Fe₆Co₂Pt₃Ni [Amm2] by WC => magnetic moment 1.8 μ_B/atom
Rb2SnH5F [I4mm], +1.5% uniaxial strain along [100] by DD-r2SCANH => E_onset (α = 10 μm⁻¹) 7.002 eV, power reflection coefficient at 589 nm 5.346 %, index of refraction at 589 nm 1.601, k (589 nm) 0.000, index of refraction at 193 nm 1.911, k (193 nm) 0.065
Nb3W [Immm] by PET-OMat-S (machine-learned potential) => B0 194 GPa
W₂VReS₈ [Imm2] by DFT-PBEsol (remark: doubtful: it includes the strain energy of another functional's geometry) => enthalpy of formation -1.0 eV/atom
Cu₆TaVTe₈ [P4̄m2] by DFT-r2SCAN => volume per atom 26 Å^3/atom
CrFe5Ni [R3m] by DFT-PBEsol => enthalpy of formation 0.1 eV/atom
Sb₄SSe₅ [C2/m] by DFT (LDA) => electronic DOS in a window of about ±0.2 eV centered on the Fermi energy 0.120 states/eV per atom
TiMoSe₂Te₂ [C2/m] by r2SCAN+D3(BJ) => enthalpy of formation -0.7 eV/atom
Fe₂Al₃ [P3̄m1] by DFT-r2SCAN (remark: not the ground state; doubtful) => min. optical phonon freq. at Γ (imag. as negative) 90.99 cm^-1
Cs₂PbF₆ [Fm3̄m], lattice fixed to that of Cs₂SnF₆ by DFT-HSE06 (remark: doubtful) => hole conductivity effective mass (directional harmonic mean) 5.672 m_0
Ti3Ga3Al2 [Pmmm] by DFT-HSE06 => enthalpy of formation -0.5 eV/atom
Pd4Au5 [C2/m] by EAM (force field) => B0 175 GPa